First-principles data

MgCd2HgS4 (Amm2)
functional: DFT-PBEsol
bulk modulus B0: 60 GPa

BaAgGaGe2 (I-4m2)
functional: PET-MAD-S 1.6 (machine-learned potential)
bulk modulus B0: 55 GPa

SrSnP2O8 (C2/m, No. 12)
functional: DFT-PBEsol
bulk modulus B0: 69 GPa

Ba2SrCa (Cmmm)
functional: DFT-PBEsol
bulk modulus B0: 11 GPa

silver indium gallium telluride Ag3In2GaTe6 (C2, No. 5)
functional: DFT-PBEsol
bulk modulus B0: 46 GPa

K4InI3Br2 (C2/m, No. 12)
functional: DFT-PBEsol
bulk modulus B0: 14 GPa

Al3As2N (Cmc2_1, No. 36)
functional: PET-OMat-S+D3(BJ) (machine-learned potential)
bulk modulus B0: 102 GPa

barium selenite (P2_1/m, No. 11)
functional: DFT-r2SCAN
bulk modulus B0: 51 GPa

platinum indium sulfide Pt3In2S2 (R-3m, No. 166)
functional: PET-OMAD-S (machine-learned potential)
remark: doubtful: the cell is unstable against strain in DFT
bulk modulus B0: 84 GPa

lithium scandium iridium arsenide LiScIrAs (F-43m, No. 216)
functional: MACE-MPA-0 (machine-learned potential)
bulk modulus B0: 160 GPa

Ti4ZnInN2 (P-6m2)
functional: DFT-HSE06
bulk modulus B0: 155 GPa

ordered Hf0.5Ti1.5P (I4mm, No. 107)
functional: DFT-HSE06
bulk modulus B0: 167 GPa